- wurtzite aluminum nitride [P6₃mc], Ti–Sc complex (Ti_{Al}–Sc_{Al}), charge -1, spin 1, about Cs symmetry, nucleus: Al with 4 N at 1.84 to 1.90 Å, 3.16 Å from the atom with the most spin, mean of 2 alike: HSE quadrupole coupling eQVzz/h of ²⁷Al -3.58 MHz, field-gradient asymmetry η 0.57, net spin on the atom (in its Voronoi cell) 0.006 electrons, net s spin on the atom (in its PAW sphere) 0.001 electrons, net p spin on the atom (in its PAW sphere) 0.002 electrons
- alpha-Al2O3 [R-3c], Ca on Al's site next to F on O's site, charge +2, spin 1, about C1 symmetry, nucleus: Al with 6 O at 1.80 to 2.13 Å, 6.47 Å from the atom with the most spin: DD-PBE0 on HSE06 geometries quadrupole coupling eQVzz/h of ²⁷Al -6.69 MHz, net spin on the atom (in its Voronoi cell) -0.008 electrons